Computed values

According to rev-vdW-DF2, an ordered monolayer of the carboxylic acid C8H8O2 (R-COOH → RCOO* + ½ H2, R = benzyl) on clean RuAl(110) surface (grafting density 3.19 molecules/nm², 2 per simulation cell) (remark: r2SCAN+rVV10's magnetism here may be an artefact; a ring has leant over, and binds through its carbons) has an avg. no. of bonds to substrate of 5.5 per molecule, a distance from the adsorbed molecule's O to the surface Al it is bonded to of 1.95 angstrom, an average distance from the adsorbate's C to the surface Ru atoms it is bonded to of 2.28 angstrom, an average distance from the adsorbate's O to the surface Ru atoms it is bonded to of 2.14 angstrom and a distance from the adsorbed molecule's C to the surface Al it is bonded to of 2.38 angstrom. At the rev-vdW-DF2 level, an ordered monolayer of the carboxylic acid C7HF5O2 (R-COOH → RCOO* + ½ H2, R = pentafluorophenyl) on bare (111)-oriented platinum surface (grafting density 3.75 molecules/nm², 2 per simulation cell) shows an avg. no. of bonds to substrate of 2 per molecule and an average distance from the adsorbate's O to the surface Pt atoms it is bonded to of 2.12 angstrom. At the rev-vdW-DF2 level, an ordered monolayer of the sulfonic acid C6H6O3S (R-SO3H → RSO3* + ½ H2, R = phenyl) on bare (110)-oriented molybdenum surface (grafting density 4.77 molecules/nm², 2 per simulation cell) shows an avg. no. of bonds to substrate of 3 per molecule and an average distance from the adsorbate's O to the surface Mo atoms it is bonded to of 2.24 angstrom. According to rev-vdW-DF2, an ordered monolayer of C6H6O (R-OH → RO* + ½ H2, R = phenyl) on bare (111)-oriented iridium surface (grafting density 3.93 molecules/nm², 2 per simulation cell) (remark: a ring has leant over, and binds through its carbons) has an avg. no. of bonds to substrate of 4 per molecule, an average distance from the adsorbate's O to the surface Ir atoms it is bonded to of 2.09 angstrom and an average distance from the adsorbate's C to the surface Ir atoms it is bonded to of 2.22 angstrom. According to rev-vdW-DF2, an ordered monolayer of the phosphonic acid C12H11O3P (R-PO(OH)2 → RPO3H* + ½ H2, R = biphenyl-4-yl) on bare (111)-oriented silver surface (grafting density 4.63 molecules/nm², 2 per simulation cell) has an avg. no. of bonds to substrate of 3 per molecule and an average distance from the adsorbate's O to the surface Ag atoms it is bonded to of 2.33 angstrom. At the rev-vdW-DF2 level, an ordered monolayer of the amine C6H7N (R-NH2 → RNH2*, R = phenyl) on bare W(110) (3.54 molecules per nm², 1 per cell) (remark: a ring has leant over, and binds through its carbons) shows an avg. no. of bonds to substrate of 6 per molecule and an average distance from the adsorbate's C to the surface W atoms it is bonded to of 2.39 angstrom.